TaRhRuCu [F-43m]
functional: r2SCAN+rVV10
volume: 14.1 Å³ per atom

tetragonal InTi3 [I4/mmm], -1% uniaxial strain parallel to [001]
functional: LDA (VWN)
density of states within about 0.2 eV of the Fermi level: 1.020 states/eV per atom
mean Fermi velocity: 2.288 10⁵ m/s

orthorhombic Y2SeO5 [Aem2]
functional: rVV10
lowest optical phonon at the zone centre (negative if imaginary): -88.14 cm⁻¹

monoclinic SnHgCu2Se3Te [Cm], (010) biaxial strain, ε = -1.5%
functional: HSE
volume: 25.8 Å³ per atom

tetragonal MoTa2Hf [P4/mmm]
functional: GGA-PBEsol
elastic Debye temperature: 214.2 K

tetragonal Na2BrCl [P4/mmm]
functional: DFT-LDA
energy of mixing from NaBr and NaCl in the Fm-3m structure: 13.30 meV/atom

cubic Tl4AsBi3 [P-43m]
functional: HISS
remark: without LO-TO splitting
highest zone-center phonon: 166 cm⁻¹

Hf3S2Se3Te [P3m1]
functional: optB88-vdW
density of states within about 0.2 eV of the Fermi level: 0.190 states/eV per atom

monoclinic Au2AgPt3Ca3Sr3 [C2]
functional: HSE
density of states within about 0.4 eV of the Fermi level: 0.327 states/eV per atom
energy of mixing from SrCaPtAu and SrCaPtAg in the Amm2 structure: -0.978 meV/atom

trigonal NbZrCSi [P-3m1], constrained to the ZrNbCGe lattice
functional: DFT-LDA
density of states within about 0.2 eV of the Fermi level: 0.388 states/eV per atom

tetragonal AlCs2F5 [P4/mmm]
functional: PBEsol+D3(BJ)
hole mass (harmonic mean over directions): 3.349 m_e
shear modulus (Hill average): 20.44 GPa
Young's modulus (Hill average): 51.27 GPa
elastic constant C11: 57.74 GPa
elastic constant C12: 7.87 GPa

SrAu2GeS2Se2 [C2]
functional: r²SCAN
hole mass (harmonic mean over directions): 0.638 m_e